DFT results

r²SCAN with semicore states run on amorphous In-Ga-Zn oxide (In:Ga:Zn = 10:1:1), O atom (bonded to 3 In and 1 Ga at 1.88 to 2.24 Å), defect-free, quenched sample 1 (remark: such values missed their lab check; a learned potential made the glass; the sign means little, as η is near 1) finished: ¹⁷O quadrupolar coupling constant C_Q = 2.31 MHz